First-principles data

Compound & System & Theory & Remark & Lower bound on the uptake rate on Mo(110) relative to that on Si$_3$N$_4$ at 550 °C, as log10 & Upper end of the range of log10(rate on Mo(110) / rate on Si$_3$N$_4$) for uptake at 550 °C \\
\hline
pristine Mo(110) compared with an amorphous Si$_3$N$_4$ surface carrying 4.3 NH$_2$ and 4.3 NH groups per nm² & initial uptake of MoCl5 after the inhibitor methanesulfonic acid (100 Pa; a layer with a one-molecule gap in each cell wherever it stays), precursor gas at 10 Pa & transition-state theory on rev-vdW-DF2//r²SCAN+rVV10 (no better than guessing on published processes) & this method missed its lab check on sticking probabilities; first steps on ideal surfaces, not a film's selectivity; one patch of a glass that a learned potential made; the limits are for a further step that takes 1 s or no time; the slab has a lower form; this approach missed its lab check on selectivity; uptake on Mo(110) is rough; uptake on Si3N4 is rough & -5.7 & 5.1 \\